Computed values

- Y2NiZnSi2 (Pmm2), at 5 GPa: HSEsol (remark: doubtful: the cell's symmetry or starting geometry may have kept it from a lower structure) DOS within ~0.2 eV of E_F 0.420 states/eV per atom